Calculated properties

Q: What does r2SCAN+D3(BJ)-ATM give for Ga4NP2Sb [P3m1]?
A: The cell volume per atom is 19.6 A^3/atom.